First-principles data

crystal; space group; system; method; remark; result
the gas-phase reaction MoF2Cl3 → MoFCl3 + F; -; -; a collision-limit estimate on PBE0-D3(BJ); not checked against measurements; "upper bound on log10(k∞/s⁻¹) at 200 °C -19.3; upper bound on log10(k∞/s⁻¹) at 300 °C -12.9; upper bound on log10(k∞/s⁻¹) at 400 °C -8.5"
acac* + CH3OH* → Hacac* + CH3O* on Mo(110); -; Hacac: acetylacetone (enol), acac: acetylacetonate; harmonic transition-state theory on RPBE//rev-vdW-DF2; -; log10(k_rev/s⁻¹) at 300 °C, per site at unit coverages 9.4
OH adsorbed on 4H-SiC(0001), with one OH on each top Si atom; -; coverage 1.02 per nm², intact; r2SCAN+rVV10; "not checked against measurements; a self-trapped state could be lower; the gap nearly closes, so it's sensitive to the cell and method; an idealized termination; at best metastable, as a reacted form is lower in r2SCAN+rVV10"; adsorption energy (negative if bound) -0.51 eV
the reaction SiCl2N(CH3)2* → N(CH3)2* + SiCl2* on Si-terminated CoSi2(111); -; -; r2SCAN+rVV10//rev-vdW-DF2; the same calculation in rev-vdW-DF2 missed its lab check; activation barrier relative to the adsorbed reactant 0.83 eV
interstitial N solute at the symmetric Σ5 (210) grain boundary with tilt axis [001] in CsCl-structure NiAl; -; 2.73 solute atoms/nm²; r2SCAN + Landauer transport; "this method missed its lab check on pure metals' clean boundaries; may not be converged"; "solute-induced increase in specific grain boundary resistance 0.21 fΩ m²; areal resistance 1.03 fΩ m²; mean probability of electron backscattering at the interface 51.1 %; Landauer conductance per unit area 0.4975 ×10¹⁵ S/m²"
a-SiOCN (11 at.% H, Si40O40N18C10H14 supercell); -; reaction Si-O + H2O → Si-OH + H-O of one molecule with one Si-O bond, at one 1.67 Å bond picked for a low product, with the attacked Si bonded to 3 O and 1 C, and the leaving O to 2 Si at an angle of 172° to the bond, with the molecule beside it, before it reacts; r2SCAN+rVV10; the glass is a bond-switching model; "Bader charge on the attacked Si atom 3.09 e; leaving O Bader charge -1.63 e; q_Bader(O of the molecule) -1.23 e; Bader charge on the transferred H atom 0.62 e"
encounter complex for gas-phase conversion of Ti(CH3)Cl3 and BH3 into TiH(CH3)Cl2 and BH2Cl by ligand exchange; -; singlet state; PW6B95-D3(BJ)//ωB97X-D3(BJ); not checked against measurements; H(298 K) − ΣH(free reactants, 298 K) -147.7 kJ mol⁻¹
gaseous Fe(mmp)3; -; mmp: 1-methoxy-2-methyl-2-propoxo; ωB97M(2)//PBE0-D3(BJ); -; energy of the quartet relative to the sextet 27.3 kJ/mol
Mn segregated at the Σ7 (321)[-111] symmetric tilt grain boundary in fcc Ir; -; 1 solute atom per 0.83 nm²; r²SCAN; this method missed its lab check; E_seg at the most favorable segregation site, relative to a substitutional site in bulk Ir (negative if bound) -0.06 eV
hydroxylated α-Al2O3(0001), with 15.3 bridging OH per nm²; -; "band of the bend of OH bonded to two Al (the lower in wavenumber of 2 such; 2 modes per cell) at the reacting site before the step O-H* + SiH2Cl2 → O-SiH2Cl* + HCl, 1.4 nm² cell"; rev-vdW-DF2; "not checked against measurements; less sure, as it couples to atoms that were held"; surface-normal component of the infrared intensity per cell 8.2 km/mol
low-density a-InGaZnO4 (ρ = 4.75 g/cm³); -; "O atom (bonded to 1 Ga and 2 Zn; 3.71 Å from the defect) at interstitial H (charge +1; as a hydroxyl; nearest metals Ga at 2.4 Å, Zn at 2.5 Å, Zn at 2.7 Å, Zn at 2.7 Å and Zn at 3.2 Å)"; HSE06 on r2SCAN geometries; "such values missed their lab check; a learned potential made the glass"; ¹⁷O quadrupolar coupling constant C_Q 5.69 MHz
the reaction CH3C(C)CHC(C)CH3* → CH3C(C)CH* + CH3CC* on Ru(0001) precovered with 9.8 O per nm²; -; 1.02 nm² cell; harmonic transition-state theory on optB88-vdW//rev-vdW-DF2; "the same calculation in rev-vdW-DF2 missed its lab check on clean surfaces' barriers; the barrier may be too high, as the path starts above the reactants' lowest state"; "log10 of the rate constant of the forward reaction in s⁻¹ at 200 °C -16.2; log10 of the rate constant of the forward reaction in s⁻¹ at 300 °C -11.2; log10 of the rate constant of the forward reaction in s⁻¹ at 400 °C -7.6; log10(k_rev/s⁻¹) at 300 °C, per site at unit coverages 0.3"
Ir(acac)(CO)2 adsorbed on Al/Ir-terminated IrAl(110); -; acac: acetylacetonate; r2SCAN+rVV10//rev-vdW-DF2; the same calculation in rev-vdW-DF2 missed its lab check on binding energies; "harmonic Gibbs free energy of adsorption at 10 Pa and 200 °C -1.66 eV; harmonic Gibbs free energy of adsorption at 10 Pa and 300 °C -1.36 eV; harmonic Gibbs free energy of adsorption at 10 Pa and 400 °C -1.06 eV"
a-TiO2 (4.1 OH/nm²); -; "reaction O-H* + Ru(tmm)(CO)3 → O-Ru(CO)3(tmm·H)* (Ru(tmm)(CO)3 = tricarbonyl(trimethylenemethane)ruthenium) at a full inhibitor layer of trimethoxy(propyl)silane (bound by Si(nPr)(OMe)3 + H* → SiC5H13O2* + CH4O; 2.0 per nm²), in-plane cell area 1.46 nm²"; r2SCAN+rVV10; one patch of a glass that a learned potential made; "reacting H-C distance at the transition state 1.23 Å; reacting Ru-O distance at the transition state 3.15 Å; reacting O-H distance at the transition state 1.49 Å; reacting Ru-C distance at the transition state 2.52 Å"
reaction Ti(cyclo[CCHCHCHCH])(N(CH3)2)3* → Ti(N(CH3)2)3* + cyclo[CCHCHCHCH]* on Si-terminated C49-TiSi2(021) (axes a < c < b); -; -; optB88-vdW//rev-vdW-DF2; this method puts whole depositions too far uphill; energy of reaction with all species adsorbed separately -0.19 eV
cobalt diantimonide; No. 58; structure optimized with r2SCAN, axes chosen so that b > a > c; r²SCAN; -; v_F (Fermi-surface average) 5.16 ×10⁵ m/s